First-principles data

formula	space group	system	theory	remark	computed band-gap energy [eV]	measured
cubic KCuO	F-43m, cubic	at the lattice parameters of KNaO	PBE	-	0.00	-
Ga4P3As	P-4m2	-2.4% biaxial strain in the (001) plane	PBE	-	1.12	GaP0.75As0.25 (alloy, F-43m): band gap 2.12 eV (300 K, indirect, single-crystal epitaxial film, optical measurement)
orthorhombic GeTeO4	Cmmm, orthorhombic	-	HSE06@PBE	-	1.34	-
tetragonal Sr3Ti2ZrO9	P4/mmm, tetragonal	at p = 4 GPa	revPBE+U	-	2.21	-
Ge2SnSe2Te	Imm2	-	HSE03	doubtful: the step to a band edge, which was taken from another method's bands, may not hold here	0.00	-
hexagonal Al2SeS	P-6m2, hexagonal	at p = 4 GPa	GW (G0W0@PBE)	-	1.75	-
orthorhombic cobalt(II) selenide	Cmcm, orthorhombic	(001) biaxial strain, ε = +2%	RPBE	-	0.00	-
Bi3InSeTe5	Cm	-	HSE06@PBE	-	0.81	-
monoclinic In2PAs	Cm, monoclinic	-	rSCAN	-	0.50	-
monoclinic InY3Al2N6	Cm, monoclinic	-	PBEsol	-	1.37	-
tetragonal InAlP2	P-4m2, tetragonal	-	HSE06	-	2.35	Al0.5In0.5P (alloy, F-43m): smallest direct gap 2.61 eV (film, 6e+17 carriers per cm³, p-type cladding layer in laser structure, photoreflectance)
hexagonal LiFeN	P63mc, hexagonal	ε_[0001] = -0.75%, uniaxial	HSE06	-	0.91	-
Ti2SiGeO8	Immm	+1.5% biaxial strain in the (001) plane, other dimensions held	HSE06	-	2.75	-
InAl3As4	Pm	-	PBE0@PBE	-	2.52	-
monoclinic HfTi3VN5	Cm, monoclinic	(100) biaxial strain, ε = -1%	PBE	-	0.00	-
trigonal yttrium iodide	P-31m, trigonal	-	PBE+D3(BJ)	-	2.58	-
monoclinic Al6N3PAs2	Cm, monoclinic	-	PBEsol	-	0.00	-
AgAlMo2O8	P2	-1.5% biaxial strain in the (001) plane	HSE06@PBE	-	2.59	-
rhombohedral In4GaAs2Sb3	R3m, rhombohedral	-	HSEsol	-	0.00	-
HfZrS4	-	2D sheet, isotropic in-plane strain of +1.5%	PBE	-	1.38	-
orthorhombic Cu3BiS3	P212121, orthorhombic	-	HSE06	-	1.55	optical gap 1.45 eV (approximate value)
Cu3In5Sn3Sb	Amm2	+0.8% uniaxial strain along [010]	revPBE+D3(BJ)	-	0.00	-
rhombohedral In2NAs	R3m, rhombohedral	-	LAK	-	0.00	-
hexagonal ZrWN2	P-6m2, hexagonal	-	LDA	-	0.00	-